With B2GP-PLYP-D3(BJ)//ωB97X-D3(BJ), we obtain for gaseous RuO2F (name: fluorodioxoruthenium) (remark: not checked against measurements; the double hybrid and the other functionals disagree; a ground state's spin is unsure; spin-contaminated) an adiabatic ionization potential of 12.01 eV.
With HSE06-D3(BJ)//r2SCAN+rVV10, we obtain for the ligand transfer F* + SiCl2(CH3)2 → Cl* + SiFCl(CH3)2, which hands Cl to a top Y atom (originally bonded to 3 O and 3 F) on fluorinated (111) facet of bixbyite Y2O3 carrying 3.1 F per square nanometre (1.94 nm² cell) (remark: not checked against measurements) an adsorption energy before reaction (negative if bound) of -0.96 eV, a reaction energy from the separated reactants to the separated products of -0.55 eV, an E(adsorbed products) − E(separated reactants) of -1.49 eV and an E_des(product) of 0.94 eV.
Calculations on an inhibitor layer of trimethoxy(phenyl)silane (bound by SiPh(OMe)3 + H* → SiC8H11O2* + CH4O) on amorphous Al2O3 with 7.2 OH/nm² (1.11 nm² cell) with r2SCAN+rVV10 (remark: this method missed its lab check on layers' densities and losses; one patch of a glass that a learned potential made; sensitive to the site; the full layer is bonded otherwise than a lone molecule; the slab has a lower form) yield a ΔE_rxn per added molecule, 1.8 → 2.7 nm⁻² of -0.41 eV and a ΔE_rxn per added molecule, 2.7 → 3.6 nm⁻² of 0.67 eV.
Calculations on the elementary step *HF → *F + *H on the N/Ti-terminated (100) surface of TiN with harmonic transition-state theory on rev-vdW-DF2 (remark: this method missed its lab check on barriers; no saddle, as the path falls straight to the products; a reactant or product has no intact minimum) yield a log10 of the reverse reaction rate per site in s⁻¹ at unit coverages and 300 °C of 5.3.
Calculations on an ordered monolayer of the phosphonic acid C12H27O3P (R-PO(OH)2 → RPO3H* + H*, R = dodecyl, H* on a surface anion) on pristine m-HfO2(001) (3.79 molecules per nm², 1 per cell) with BEEF-vdW on rev-vdW-DF2 geometries (remark: not checked against measurements; includes a rearrangement of the surface) yield a SAM formation energy per molecule vs the unfunctionalized surface and gas-phase precursor (negative if exothermic) of -3.31 eV.
With ωB97M-V//ωB97X-D3(BJ), we obtain for the gas-phase fragmentation [BH(NH3)]⁻ (weakly associated fragments) → [BH]⁻ + NH3 (remark: not checked against measurements; the ion is at best metastable; a dipole-bound anion wouldn't show in this basis) a 0 K dissociation energy of 0.30 eV.
With ωB97M-V/SMD//B3LYP-D4 with no outer waters, we obtain for [RuBr(H2O)5]²⁺ in aqueous solution (octahedral, doublet) a highest occupied orbital eigenvalue εH of -9.596 eV, an orbital energy of the possibly diffuse LUMO of -1.729 eV, a solvation free energy (continuum model) of -1002.6 kJ/mol and a dipole moment relative to the centre of mass of 17.62 D.
Calculations on HCOOH adsorbed on Rh(111) already carrying 6.0 CO adsorbates per square nanometre (1.01 nm² cell) with optB88-vdW//rev-vdW-DF2 (remark: the same calculation in rev-vdW-DF2 missed its lab check on clean surfaces) yield an adsorption energy E_ads (negative = bound) of -1.06 eV.